Simulation summary

LAK with a full core hole on r²SCAN geometries gives an O atom (of a hydroxyl; neighbours Ga at 1.88 Å (which has 4 O), Zn at 2.09 Å (4 O), Zn at 2.39 Å (4 O); H at 0.974 Å; 0.97 Å from the defect) at interstitial H (charge +1; as a hydroxyl; nearest metals Zn at 2.6 Å, Ga at 2.6 Å, Zn at 2.7 Å, In at 2.8 Å and In at 3.2 Å) in melt-quenched amorphous InGaZnO4 (quench rate 3 K/ps) (broadening = 1 eV, energy calibrated to expt. ZnO peak) (remark: such values missed their lab check; a learned potential made the glass; includes a lasting rearrangement of the glass) an onset of the O K-edge absorption (where the cross-section reaches 0.25 Mb) of 533.85 eV, a centroid of the O K-edge absorption (over 528 to 548 eV) of 539.41 eV, a peak energy of the O K-edge absorption (1st of 2 peaks) of 536.1 eV and a peak energy of the O K-edge absorption (2nd of 2 peaks) of 540.7 eV.